Density, by material and method

TaSe2 (P63/mmc)
- calculated, GGA-PBE: 7.53 g/cm³
- calculated, r²SCAN: 7.312 g/cm³
- calculated, PBE+D3(BJ): 8.736 g/cm³
- measured: 8.669 g/cm³ (2H)
- measured: 8.66 g/cm³ (2H)

anglesite (PbSO4)
- calculated, HSE: 6.06 g/cm³
- calculated, r²SCAN: 6.3 g/cm³
- calculated, r2SCAN+rVV10: 6.45 g/cm³
- measured: 6.3 g/cm³ (anglesite, specific gravity)
- measured: 6.324 g/cm³ (anglesite, 298 K, X-ray cell volume)
- measured: 6.2 g/cm³ (anglesite)

CsCl-type GdZn
- calculated, r²SCAN: 8.03 g/cm³
- calculated, LDA: 8.68 g/cm³
- calculated, GGA-PBE: 7.88 g/cm³
- measured: 7.923 g/cm³ (CsCl type, powder, 302 K, X-ray diffraction)

Mn (I-43m)
- calculated, r²SCAN: 6.38 g/cm³
- measured: 7.43 g/cm³ (α, 298 K)